First-principles data

SiH4 adsorbed on the Si/Ti-terminated Ti5Si3(0001) surface by optB88-vdW//rev-vdW-DF2 (remark: the same calculation in rev-vdW-DF2 missed its lab check on binding energies; the program warned about an electronic state) → harmonic Gibbs free energy of adsorption at 10 Pa and 200 °C -1.09 eV, harmonic Gibbs free energy of adsorption at 10 Pa and 300 °C -0.85 eV, harmonic Gibbs free energy of adsorption at 10 Pa and 400 °C -0.60 eV
Al(N(CH3)2)Cl2(ads) on NiAl(110) terminated by a mixed Al/Ni layer by RPBE//rev-vdW-DF2 (remark: the same calculation in rev-vdW-DF2 missed its lab check on binding energies) → harmonic Gibbs free energy of adsorption at 10 Pa and 200 °C 0.50 eV, harmonic Gibbs free energy of adsorption at 10 Pa and 300 °C 0.79 eV, harmonic Gibbs free energy of adsorption at 10 Pa and 400 °C 1.07 eV
SiH3OH adsorbed on the Si-terminated Mo3Si(110) surface by RPBE//rev-vdW-DF2 (remark: the same calculation in rev-vdW-DF2 missed its lab check on binding energies) → harmonic Gibbs free energy of adsorption at 10 Pa and 200 °C 0.35 eV, harmonic Gibbs free energy of adsorption at 10 Pa and 300 °C 0.62 eV, harmonic Gibbs free energy of adsorption at 10 Pa and 400 °C 0.89 eV
AlH(CH3)F adsorbed on the Al/Ir-terminated IrAl(110) surface by RPBE//rev-vdW-DF2 (remark: the same calculation in rev-vdW-DF2 missed its lab check on binding energies; a bond is so stretched that an adsorbate may be little more than its pieces) → harmonic Gibbs free energy of adsorption at 10 Pa and 200 °C -1.15 eV, harmonic Gibbs free energy of adsorption at 10 Pa and 300 °C -0.88 eV, harmonic Gibbs free energy of adsorption at 10 Pa and 400 °C -0.61 eV
ZrF4 adsorbed on Si-terminated ZrSi2(021) (axes c < a < b) by optB88-vdW//rev-vdW-DF2 (remark: the same calculation in rev-vdW-DF2 missed its lab check on binding energies) → harmonic Gibbs free energy of adsorption at 10 Pa and 200 °C 0.09 eV, harmonic Gibbs free energy of adsorption at 10 Pa and 300 °C 0.36 eV, harmonic Gibbs free energy of adsorption at 10 Pa and 400 °C 0.62 eV
cyclo[CH(SiCl3)CHCHCHCH] adsorbed on Si-terminated C49-TiSi2(021) (axes a < c < b) by rev-vdW-DF2 (remark: this method missed its lab check on binding energies) → harmonic Gibbs free energy of adsorption at 10 Pa and 200 °C 0.30 eV, harmonic Gibbs free energy of adsorption at 10 Pa and 300 °C 0.61 eV, harmonic Gibbs free energy of adsorption at 10 Pa and 400 °C 0.91 eV
CH3CCH adsorbed on the Co (0001) facet by rev-vdW-DF2 (remark: this method missed its lab check on binding energies) → harmonic Gibbs free energy of adsorption at 10 Pa and 200 °C -1.53 eV, harmonic Gibbs free energy of adsorption at 10 Pa and 300 °C -1.26 eV, harmonic Gibbs free energy of adsorption at 10 Pa and 400 °C -1.00 eV
adsorbed CH3I species on the N-terminated (10-11) facet of ε-phase TaN by RPBE//rev-vdW-DF2 (remark: the same calculation in rev-vdW-DF2 missed its lab check on binding energies) → harmonic Gibbs free energy of adsorption at 10 Pa and 200 °C 0.36 eV, harmonic Gibbs free energy of adsorption at 10 Pa and 300 °C 0.58 eV, harmonic Gibbs free energy of adsorption at 10 Pa and 400 °C 0.80 eV
CH3NCH2 adsorbed on the Hf/N-terminated HfN(100) surface by optB88-vdW//rev-vdW-DF2 (remark: the same calculation in rev-vdW-DF2 missed its lab check on binding energies; the program warned about an electronic state) → harmonic Gibbs free energy of adsorption at 10 Pa and 200 °C -0.90 eV, harmonic Gibbs free energy of adsorption at 10 Pa and 300 °C -0.64 eV, harmonic Gibbs free energy of adsorption at 10 Pa and 400 °C -0.39 eV
Cu(dmap)2 adsorbed on Al-terminated θ-CuAl2(001), dmap: 1-dimethylamino-2-propoxide by RPBE//rev-vdW-DF2 (remark: the same calculation in rev-vdW-DF2 missed its lab check on binding energies) → harmonic Gibbs free energy of adsorption at 10 Pa and 200 °C -1.15 eV, harmonic Gibbs free energy of adsorption at 10 Pa and 300 °C -0.85 eV, harmonic Gibbs free energy of adsorption at 10 Pa and 400 °C -0.54 eV
CH3OH adsorbed on Pt(111) by r2SCAN+rVV10//rev-vdW-DF2 (remark: the same calculation in rev-vdW-DF2 missed its lab check on binding energies) → harmonic Gibbs free energy of adsorption at 10 Pa and 200 °C 0.43 eV, harmonic Gibbs free energy of adsorption at 10 Pa and 300 °C 0.65 eV, harmonic Gibbs free energy of adsorption at 10 Pa and 400 °C 0.88 eV
CH3NH2 adsorbed on the Al/Co-terminated CoAl(110) surface by r2SCAN+rVV10//rev-vdW-DF2 (remark: the same calculation in rev-vdW-DF2 missed its lab check on binding energies; the slab's lower magnetic state isn't used) → harmonic Gibbs free energy of adsorption at 10 Pa and 200 °C -0.01 eV, harmonic Gibbs free energy of adsorption at 10 Pa and 300 °C 0.24 eV, harmonic Gibbs free energy of adsorption at 10 Pa and 400 °C 0.48 eV
SiH3N(CH3)2 on Si-terminated h-MoSi2(10-11) by rev-vdW-DF2 (remark: this method missed its lab check on binding energies) → harmonic Gibbs free energy of adsorption at 10 Pa and 200 °C 0.64 eV, harmonic Gibbs free energy of adsorption at 10 Pa and 300 °C 0.90 eV, harmonic Gibbs free energy of adsorption at 10 Pa and 400 °C 1.16 eV
AlH2I adsorbed on the Al-terminated Al3Ta(110) surface by optB88-vdW//rev-vdW-DF2 (remark: the same calculation in rev-vdW-DF2 missed its lab check on binding energies) → harmonic Gibbs free energy of adsorption at 10 Pa and 200 °C -0.86 eV, harmonic Gibbs free energy of adsorption at 10 Pa and 300 °C -0.58 eV, harmonic Gibbs free energy of adsorption at 10 Pa and 400 °C -0.31 eV
SiO adsorbed on the Si-terminated Mo5Si3(110) surface by RPBE//rev-vdW-DF2 (remark: the same calculation in rev-vdW-DF2 missed its lab check on binding energies) → harmonic Gibbs free energy of adsorption at 10 Pa and 200 °C -0.41 eV, harmonic Gibbs free energy of adsorption at 10 Pa and 300 °C -0.16 eV, harmonic Gibbs free energy of adsorption at 10 Pa and 400 °C 0.09 eV
dmbd adsorbed on Ru(0001), dmbd: 2,3-dimethylbutadiene by RPBE//rev-vdW-DF2 (remark: the same calculation in rev-vdW-DF2 missed its lab check on binding energies) → harmonic Gibbs free energy of adsorption at 10 Pa and 200 °C 0.64 eV, harmonic Gibbs free energy of adsorption at 10 Pa and 300 °C 0.94 eV, harmonic Gibbs free energy of adsorption at 10 Pa and 400 °C 1.23 eV